WO3 (space group P21/c), interstitial B by DD-RSH-CAM (remark: a lower state may be missing; a less sure level; not converged with the cell's size; this method missed its lab check on levels) → zero-phonon transition energy for hole capture by the q = +2 defect 2.64 eV, relaxation energy for hole capture in charge state +2 0.47 eV, Eem (radiative h⁺ capture, initial charge +2) 2.17 eV, emission FWHM at room temperature for hole capture in charge state +2 0.49 eV
a-SiN:H with 20 at.% H (Si44N62H26 model), reaction Si-N + H2 → Si-H + H-N of one molecule with one Si-N bond, lowest identified by screening such bonds by rev-vdW-DF2 on r2SCAN+rVV10 geometries (remark: the same calculation in r2SCAN+rVV10 missed its lab check on reaction energies; the glass is a bond-switching model) → energy of reaction from the separated gas molecule and glass, negative when energetically favored -0.53 eV
La_Hf–V_O complex at the 180° (100) domain wall in orthorhombic Pca2_1 HfO2, wall without tetragonal-mode reversal or polar-layer shift, moving with O kept inside its metal tetrahedron, one q = +1 complex per 51 Å² of wall, located at (0, 0, 0) and (0.25, -0.25, 0.25) in the non-polar parent cell, 3-fold O site by LDA on r2SCAN+rVV10 geometries (remark: not checked against measurements; depends on the cell's width) → domain-wall propagation barrier in the absence of the defect, at equal wall area 0.316 eV
amorphous InGaZnO4 of low density (4.75 g/cm³), In atom (bonded to 5 O at 2.08 to 2.24 Å), defect-free, quenched sample 6 by r2SCAN (remark: such values missed their lab check, which had only other elements; a learned potential made the glass) → QCC C_Q for In-115 141 MHz, η (EFG) 0.55
β-Si3N4 (space group P63/m), Os on Si's site, net spin 1 μB at charge -1 and 0 μB at charge -2, in a metastable form at charge -1 by r2SCAN (remark: one charge is never the lowest (negative U); the spin is unsure; such values missed their lab check) → 0 K emission peak width (FWHM) for capture of a CBM electron by the -1 charge state 0.49 eV, emission FWHM at 0 K for hole capture in charge state -2 0.45 eV
theta-alumina, fluorine replacing oxygen adjacent to an oxygen monovacancy, ground-state configuration in each charge state by DD-r2SCAN (remark: its two charges lie on unlike sites or axes; not checked against measurements) → ε(0/-) − Ev 7.38 eV, shift per unit pressure of the (0/-1) defect level measured from the valence band edge, ET − EV 11 meV/GPa, linear pressure coefficient of E_CBM − ε(0/-1) 34 meV/GPa
Cu(111) (clean surface), full inhibitor layer of 1,2,4-triazole (bound by triazole → C2H2N3* + ½ H2), 1.48 nm² supercell, coverage of 5.4 molecules/nm² by r2SCAN+rVV10 → E_vac − EF 5.89 eV
amorphous SiO2 with 4.1 OH per nm², reaction [C2H3O2]* + HfCpCl3 → Cl* + [C2H3O2]Hf(C5H5)Cl2 (HfCpCl3 = trichloro(cyclopentadienyl)hafnium) at a full inhibitor layer of acetic acid (bound by AcOH + OH* → C2H3O2* + H2O; 3.4 per nm²), less one molecule per cell,, 1.45 nm² cell by r2SCAN+rVV10 (remark: not checked against measurements; one patch of a glass that a learned potential made; the slab has a lower form) → ΔE, separated reactants → adsorbed products -0.71 eV, ΔE_rxn (separated reactants → separated products) 0.25 eV
amorphous oxide of Ga and Zn in the atomic ratio 1:1, Zn atom (bonded to 4 O; 3.83 Å from the defect) at an O vacancy (charge 0; the missing O was bonded to 2 Ga and 1 Zn; nearest metals Zn at 1.6 Å, Ga at 1.6 Å, Ga at 2.7 Å, Zn at 3.7 Å and Ga at 3.7 Å) by r2SCAN (remark: not checked against measurements; a learned potential made the glass; with the core hole its sign may differ) → initial-state Zn 1s core-level shift (CLS) from the mean Zn binding energy in the defect-free film 0.10 eV, initial-state zinc 1s core-electron binding energy minus that of the same atom without the defect 0.04 eV
FeF2(CO)3⁻ formation from gaseous FeF2(CO)4 by electron-induced dipolar dissociation with loss of CO⁺ by ωB97M-V//ωB97X-D3(BJ) (remark: not checked against measurements; far from the other functionals; a ground state's spin is unsure) → thermodynamic threshold (T = 0 K) 12.50 eV
single Cs atom on freestanding single-vacancy (SV) graphene, one C atom removed, at the top of the penetration barrier by r2SCAN+rVV10 → out-of-plane distance from the center plane of the sheet 0.66 Å, Cs Bader charge 0.99 e, local magnetic moment on the Cs atom from Hirshfeld partitioning 0.12 μ_B, total magnetization 1 μ_B, closest Cs–C distance 2.27 Å, energy penalty for distorting the sheet 8.61 eV
tetragonal (P42/nmc) ZrO2 with Al on 3.12% of the cation sites, Ga on 3.12% of the cation sites and compensating vacancies on 1.56% of the O sites, stress-free, one quasi-random Zr30AlGaO63 cell by HSE06 on r2SCAN+rVV10 geometries (remark: not checked against measurements) → calculated energy band gap (counting any defect levels) 5.52 eV
TiF4 adsorbed on the N/Ti termination of TiN(100) by rev-vdW-DF2 (remark: this method missed its lab check) → E_ads (negative if bound) -3.03 eV, formation energy, ΔE_form, using solid Ti, HF gas and H2 gas as references -8.73 eV
transition state of the gas-phase silylation CoCp2 + SiH4 → Co(SiH3)Cp + CpH, along the doublet reaction coordinate by ωB97X-D3(BJ) → H-C distance (forming bond) 1.52 Å, Mayer bond order (MBO) of the H–C bond being formed 0.40
the reaction CoH(PF3)4(g) + 2 SiH4(g) → CoSi2(s) + 4 PF3(g) + 9/2 H2(g) by rev-vdW-DF2 (remark: this method missed its lab check, putting depositions too far uphill) → electronic reaction energy ΔEr 0.30 eV, reaction free energy ΔG(T = 200 °C, pi = 1 bar for each gas) -3.64 eV, reaction free energy ΔG(T = 300 °C, pi = 1 bar for each gas) -4.38 eV, reaction free energy ΔG(T = 400 °C, pi = 1 bar for each gas) -5.11 eV
gas-phase reaction Sc(Me-amd)3 → Sc(CH3NC(CH3)NCH2)(Me-amd) + HMe-amd, HMe-amd: N,N'-dimethylacetamidine, Me-amd: N,N'-dimethylacetamidinate by transition-state theory on ωB97M-V//PBE0-D3(BJ) with Lindemann falloff (remark: this method missed its lab check on main-group rates; the saddle lies below the separated products; a bond opens before this saddle, over an unknown barrier) → log10 of the upper limit to the rate constant in s⁻¹ at 300 °C in 100 Pa of N2 -9.1
scandium trialuminide (space group Pm-3m, no. 221), tantalum diffusion via vacancies, at an Al lattice site with a paired Al vacancy, rich limits bounded by the pure elements or by spontaneously forming vacancies, no competing compounds included by PBEsol on r2SCAN geometries (remark: the same calculation in r2SCAN missed its lab check; sensitive to the numerical settings; diffusion in real samples may be far faster) → activation energy of diffusion with equilibrium vacancies, Al-rich 2.91 eV, activation energy of diffusion with equilibrium vacancies, Sc-rich 2.28 eV
copper dialuminide (space group I4/mcm, no. 140), gallium replacing aluminum by r2SCAN → point-defect relaxation volume from a 192-site supercell calculation 0.7 Å^3, shortest defect–Cu distance 2.57 Å, Bader net charge of the gallium atom forming the defect -0.27 e
amorphous Y2Si2O7, reaction Y-O + H2O → Y-OH + H-O of one molecule with one Y-O bond, at one 2.19 Å bond picked as typical, with the attacked Y bonded to 7 O, and the leaving O to 1 Si and 2 Y at angles of 108° and 141° to the bond by r2SCAN on r2SCAN+rVV10 geometries (remark: barely checked against measurements; a learned potential made the glass; other bonds change too; probably about 0.2 eV too low, to judge by coupled cluster on molecules; the search is unsure in glasses with a metal; the attacked bond doesn't fully break) → energy of the transition state with respect to the separated reactants (free molecule and glass) 0.86 eV, activation energy relative to the molecule's lowest-energy state next to the bond 0.33 eV
bare Pt(111), reaction MoCl5 → MoCl4* + Cl* at a full inhibitor layer of trimethoxy(propyl)silane (bound by Si(nPr)(OMe)3 → SiC6H15O3* + ½ H2; 1.8 per nm²), 1.67 nm² cell, gas at 10 Pa by transition-state theory on rev-vdW-DF2//r2SCAN+rVV10 (remark: not checked against measurements; from a constrained structure, not a true saddle; its electronic state is in doubt; the adsorbed precursor is ionized, so this holds only at about one per cell; the inhibitors move aside, over an unknown barrier; the rate leaves out the wait in a deeper state, so may be far too fast; the top may be a constrained point on the way into the layer; with estimated vibrations) → Arrhenius activation energy of the reaction from the adsorbed state at 400 °C 0.45 eV, lg(k/s⁻¹) for the reaction starting from the adsorbed state, 400 °C 8.8, log10 of the site-normalized forward reaction rate in s⁻¹ at 400 °C, treating the reaction as irreversible 3.3
nickel monosilicide (space group Pnma, no. 62) by PBEsol (remark: not checked against measurements) → Schottky disorder energy per formula unit, well-separated vacancies 2.89 eV, antisite pair formation energy (non-interacting defects) 4.12 eV, Ni Frenkel pair formation energy for well-separated defects 2.63 eV, Si Frenkel pair formation energy for well-separated defects 5.19 eV
amorphous oxide of Ga and Zn in the atomic ratio 5:1, Ga atom (bonded to 4 O at 1.85 to 1.97 Å) (the lower in coupling of 2 such), undefected host, quenched structure no. 2 by r2SCAN with semicore states (remark: such values missed their lab check; a learned potential made the glass) → quadrupole interaction constant C_Q of the ⁷¹Ga nucleus -25.9 MHz
otherwise clean Si(001)-2×1, reaction Ga(C2H5)2* → GaC2H5* + H* + C2H4(g) (β-hydride elimination; the group's β H atom goes to a surface Si atom that is three or more bonds from its site) at the two atoms of one dimer (Si-Ga(C2H5)2 and Si-H), 2.36 nm² cell by HSE06-D3(BJ)//r2SCAN+rVV10 (remark: not checked against measurements; the surface rearranged as it relaxed) → desorption energy E_des (gaseous product) 0.46 eV
uncovered TiN(100) compared with amorphous SiO2 having an OH density of 4.1 nm⁻², initial uptake of RuO4 after the inhibitor pyridine (100 Pa; a layer with a one-molecule gap in each cell wherever it stays), p_precursor = 10 Pa by transition-state theory on optB88-vdW//r2SCAN+rVV10 (no better than guessing on published processes) (remark: r2SCAN+rVV10 missed its lab check on sticking probabilities; first steps on ideal surfaces, not a film's selectivity; one patch of a glass that a learned potential made; the limits are for a further step that takes 1 s or no time; the slab has a lower form; this approach missed its lab check on selectivity; uptake on TiN(100) may be too high) → lower limit of log10 of the uptake rate on TiN(100) over that on SiO2 at 150 °C 10.1, lower limit of log10 of the uptake rate on TiN(100) over that on SiO2 at 250 °C 9.0, lower limit of log10 of the uptake rate on TiN(100) over that on SiO2 at 350 °C 8.2, upper bound on log10(r_TiN(100)/r_SiO2) at 150 °C 22.2, upper bound on log10(r_TiN(100)/r_SiO2) at 250 °C 21.1, upper bound on log10(r_TiN(100)/r_SiO2) at 350 °C 20.3
gallium phosphide (space group F-43m, no. 216), B substituting for Ga at the (110) antiphase boundary, slid along the fault plane from the ideal geometry, net charge 0, vs. the equivalent bulk site by HSE06 on r2SCAN geometries (VASP) (remark: not checked against measurements; the reference site may not be converged) → site energy at 0.9 Å from the fault center with 3 P and 1 Ga neighbors -0.195 eV, E_site at d = 2.9 Å from the fault center (next to 4 P) 0.169 eV
atomic C on the Al/Co-terminated CoAl(110) surface, 1.5 C atoms/nm², most stable site by rev-vdW-DF2 → height of C relative to the top atomic plane of the clean surface 0.30 Å, shortest d(C–Co) 1.74 Å, shortest d(C–Al) 2.08 Å, Bader charge of the carbon atom -1.56 e
(110) cobalt monosilicide surface (space group P2_13, no. 198), outer planes as cut: Co/CoSi/Si/Si at depths of 0.0/0.7/1.2/1.6 Å by rev-vdW-DF2 (remark: not checked against measurements) → surface energy γ 2.76 J/m^2
the aqueous cleavage of the Si-O bond of Si(NH2)2(OH)-OSiH3 (a cluster model of silicon oxynitride) by F⁻, 3 further explicit waters, etchant at 1 mol/L, associative path by B3LYP-D4/C-PCM (remark: this method missed its lab check) → Gibbs energy change at 25 °C on going from the structure at the foot of the ωB97M-V barrier to the one at its top 78.0 kJ mol⁻¹
Kr–Hf pair (neutral atoms, isolated), lowest-energy electronic solution found, head-on encounter, energy as ECM by scalar-relativistic LDA (remark: not checked against measurements) → distance of closest approach at 300 eV 0.921 Å, distance of closest approach at 1000 eV 0.679 Å, distance of closest approach at 3000 eV 0.503 Å
bare Ru(0001) slab, Cl atom (bonded to Si) of intact adsorbed Si(nPr)Cl3, at a coverage of 0.99/nm² by RPBE ΔSCF on r2SCAN+rVV10 geometries (remark: its lab check passed, but had no case like this; at best metastable, as a reacted form is lower; the hole is probably overscreened in this small cell; a charge-transfer final state, so the main line may lie higher) → Cl 2p3/2 binding energy (referenced to the Fermi level, calibrated to one measured line) 200.54 eV
S substituting for Ir at the Σ3 (112)[1-10] symmetric tilt grain boundary in CsCl-type IrAl, substituting on the most open Ir site, one solute atom per 0.88 nm² by r2SCAN (remark: not checked against measurements) → segregation energy relative to a substitutional site in bulk IrAl (negative = favorable segregation) -0.82 eV
Pca2₁ ZrO2 with La on 6.25% and Nb on 6.25% of the cation sites, (001) film with εxx = εyy = 0% in the film plane, one quasirandom Zr28La2Nb2O64 supercell, monodomain, index 1 for the long axis, index 3 for the polarization direction relative to fluorite by r2SCAN (remark: not checked against measurements) → elastic tensor component C11 303 GPa, elastic tensor component C22 367 GPa, elastic tensor component C33 359 GPa, elastic tensor component C23 125 GPa, elastic tensor component C13 91 GPa, elastic tensor component C12 118 GPa